Crystal & Case & Theory & Remark & Result \\
\hline
InGaZnO4 (amorphous, low density, 5.24 g/cm³) & Zn atom (bonded to 4 O; 2.10 Å from the defect) at an O vacancy (charge +2; the missing O was bonded to 1 In, 2 Ga and 1 Zn; nearest metals Ga at 1.9 Å, Ga at 2.0 Å, Zn at 2.1 Å, In at 2.5 Å and Zn at 3.7 Å) & r2SCAN meta-GGA & such values missed their lab check; a learned potential made the glass; includes a lasting rearrangement of the glass; the sign means little, as η is near 1 & ⁶⁷Zn NMR quadrupolar coupling parameter C_Q 25.9 MHz; ηQ 1 \\
non-crystalline In-Ga oxide of metal composition In:Ga = 1:1 & Ga atom (with a share of the trapped electrons; neighbours O at 1.84, 1.91 and 1.92 Å; nearest metal In at 2.62 Å; 1.52 Å from the defect) at an O vacancy (charge 0; the missing O was bonded to 2 In and 1 Ga; nearest metals Ga at 1.5 Å, In at 1.7 Å, In at 2.7 Å, Ga at 3.1 Å and Ga at 3.2 Å) & LAK ΔSCF on r2SCAN geometries & not checked against measurements; a learned potential made the glass & Ga 2p core-level binding energy shift relative to the Ga average in the defect-free film -0.28 eV \\
hydrogen-terminated Si(001)-2×1 surface & neutral Bi atom on Si's site, lateral cell size 2.36 nm² & r2SCAN+rVV10 & this method missed its lab check & segregation energy from the ninth atomic layer to the top atomic layer, with that site's H gone to the gas as ½ H2 (negative if favourable) -1.75 eV \\
aqueous species Zn(C3H4N2)(OH)(H2O)3⁺ & trigonal bipyramidal, singlet, ligand bound by 1 ring N, protonated at ring N; ligand, in any protonation state: imidazole & B3LYP-D4/C-PCM with no outer waters & - & Zn–N(ring) bond length 2.014 Å; Zn–OH bond length 1.913 Å; shortest Zn–O(aqua) bond length 2.114 Å; longest Zn–O(aqua) distance 2.254 Å \\